First-principles data

[r²SCAN+rVV10] hydroxylated α-cristobalite SiO2(101) (single silanols, 4.9 OH/nm²), band of the O-C stretch of CH3 bonded to O (2 modes per cell) at the reacting site after the step O-H* + SiPh(OMe)3 → O-SiPh(OMe)2* + MeOH, in-plane cell area of 1.6 nm² (remark: the product may have lower forms): d_avg of the bonds involved in the stretching mode = 1.435 angstrom, axial component of the bond's Cartesian interatomic force constant = 19.7 eV/Å², contribution of the assigned motion to the band = 61 %